{"compound": "ordered Hf0.75Zr0.25O2", "space_group": "Amm2, no. 38", "system": "Zr_Hf[0] center (site 2 of 2), 24-atom supercell, elemental reference states", "method": "MACE-MPA-0+D3(BJ) (machine-learned potential)", "formation energy [eV]": 0.64}
{"compound": "Ga", "space_group": "Cmce, no. 64", "system": "V_Ga[0] center, 32-atom supercell, elemental reference states", "method": "MS2", "remark": "doubtful: it includes the strain energy of another functional's geometry", "formation energy [eV]": 1.13}